Simulation summary

Within PBEsol+D3, the (110) surface of cubic Cs2NaAlF6 (Fm-3m) (6.1 Å film) is found to have an E<sub>vac</sub> − E<sub>CBM</sub> of 1.0 eV. Within DFT-LDA, the Ga<sub>2</sub>NP (010) surface (Cm) (thickness t = 3.5 Å) is found to have an E<sub>vac</sub> − E<sub>CBM</sub> of 3.2 eV. the KScSe<sub>2</sub> (11-20) surface (R3m) (thickness t = 17.7 Å) was studied in optB88-vdW, where its E<sub>vac</sub> − E<sub>CBM</sub> equals 3.0 eV. the FeBi<sub>2</sub>SnO<sub>6</sub> (010) surface (P2<sub>1</sub>/c) (thickness t = 12.0 Å) was studied in HSE12s, where its E<sub>vac</sub> − E<sub>CBM</sub> equals 2.9 eV. The (010) surface of Pb3SSe2 (P21/m) (4.3 Å film) was studied in HSE06 hybrid DFT, where its E<sub>vac</sub> − E<sub>CBM</sub> equals 3.0 eV. the Hg<sub>3</sub>ZnSe<sub>4</sub> (100) surface (I-42m) (thickness t = 6.0 Å) was studied in HSE06 hybrid DFT, where its E<sub>vac</sub> − E<sub>CBM</sub> equals 4.5 eV. Within HISS, the LiCrSe<sub>2</sub> (11-20) surface (R-3m) (thickness t = 7.3 Å) is found to have an E<sub>vac</sub> − E<sub>CBM</sub> of 4.6 eV. Within r2SCAN meta-GGA, the MgCu<sub>2</sub>SnSe<sub>4</sub> (110) surface (Pmn2<sub>1</sub>) (thickness t = 10.6 Å) is found to have an E<sub>vac</sub> − E<sub>CBM</sub> of 4.1 eV. the ytterbium dibromide (110) surface (Pnnm) (thickness t = 9.3 Å) was studied in r2SCAN+D4 (remark: 4f levels left out), where its E<sub>vac</sub> − E<sub>CBM</sub> equals 2.7 eV. Within optB88-vdW, a sheet of Re2SSe3 (P-1) (3 layers) is found to have an E<sub>vac</sub> − E<sub>CBM</sub> of 4.2 eV. the Ag<sub>2</sub>HgGeS<sub>3</sub>Te (010) surface (Cm) (thickness t = 8.0 Å) was studied in HSE06 hybrid DFT, where its E<sub>vac</sub> − E<sub>CBM</sub> equals 4.2 eV. Within HSE06 hybrid DFT, the vanadium(II) sulfide (010) surface (Pnma) (thickness t = 4.7 Å) (remark: doubtful) is found to have an E<sub>vac</sub> − E<sub>CBM</sub> of 4.0 eV. The (001) surface of MoSi2O6 (C2/c) (4.9 Å film) was studied in r2SCAN meta-GGA, where its E<sub>vac</sub> − E<sub>CBM</sub> equals 4.5 eV. Within r2SCAN meta-GGA, the (001) surface of Mg2CuAs2O8 (P-1) (12.4 Å film) is found to have an E<sub>vac</sub> − E<sub>CBM</sub> of 5.7 eV. The (010) surface of Y4N2Te3 (C2/m) (4.0 Å film) was studied in HSE06 hybrid DFT, where its E<sub>vac</sub> − E<sub>CBM</sub> equals 3.2 eV. Within HSE06 hybrid DFT, the Hg<sub>5</sub>SeTe<sub>4</sub> (010) surface (Cm) (thickness t = 9.1 Å) (remark: doubtful: the cells may differ in a second way, such as a distortion that only some of them made, so their differences needn't come from the stated change) is found to have an E<sub>vac</sub> − E<sub>CBM</sub> of 4.1 eV.